Simulation summary

gaseous MoCl5(OSiMe3), name: pentachloro(trimethylsiloxo)molybdenum; ωB97X-D3(BJ); Hirshfeld charge on the Mo atom 0.79 e; least positive Hirshfeld charge on one Cl atom -0.18 e; most positive Hirshfeld charge on one Cl atom -0.15 e; Hirshfeld charge on the trimethylsiloxo ligand 0.05 e
gaseous MoCl5(hmds)⁻, doublet, anion of: (bis(trimethylsilyl)amido)pentachloromolybdenum; ωB97X-D3(BJ); Hirshfeld charge on the Mo atom 0.67 e; least positive Hirshfeld charge on one Cl atom -0.30 e; most positive Hirshfeld charge on one Cl atom -0.22 e; Hirshfeld charge on the bis(trimethylsilyl)amido ligand -0.34 e; Hirshfeld spin population on the Mo atom 0.85; lowest Hirshfeld spin population on one Cl atom -0.01